Q: What does r2SCAN meta-GGA give for titanium disilicide (TiSi2) in No. 63 (C49 structure, axes a < c < b, in shear on (010) along [001], other stresses relaxed)?
A: The d_min(Ti–Si) at peak stress (neighbor pairs of the unstrained lattice) is 2.5 Å, the length of the longest original Ti–Si bond at the stress maximum is 3.11 Å, the shortest Si–Si bond length at peak stress among bonds present in the unstrained crystal is 2.29 Å and the largest separation of initially neighboring silicon atoms at the highest stress reached is 2.56 Å.